Calculated properties

Compound, Case, Method, Remark, Result
O-precovered Mo(110) (6.2 O per nm²) with adsorbed MoO2I, cell cross-section 1.12 nm^2, r2SCAN+rVV10//rev-vdW-DF2, "the same calculation in rev-vdW-DF2 missed its lab check on clean surfaces; the layer rearranges into a higher form than its reference, and a lower one may exist", Ead (negative = bound) -5.01 eV
"Ta(NMe2)5 adsorbed on fluorinated monoclinic HfO2(001), with 7.6 bridging F per nm²", "coverage 0.95 per nm², intact", HSE06-D3//r2SCAN+rVV10, "not checked against measurements; one of several forms of this termination; the surface is metastable, as it has a lower form", "energy of adsorption, negative when adsorption is favorable -1.42 eV"